Computed values

1. CoNi2Li in P4/mmm: PBEsol lowest ω_opt(Γ) (< 0 if imaginary) 148.3 cm-1
2. CdBiP in C2: LAK (remark: doubtful: it includes the strain energy of another functional's geometry) ΔEf 0.04 eV/atom